{"compound": "Fe₃Pt", "space_group": "Pm3̄n", "system": "neutral Pt vacancy defect, 32-atom supercell, Fe-rich conditions", "method": "r²SCAN", "formation energy [eV]": 3.02}
{"compound": "Zr6Al2P", "space_group": "P31m", "system": "neutral Zr-on-Al antisite, 54-atom cell, from the pure elements", "method": "GGA-PBEsol", "formation energy [eV]": 1.45}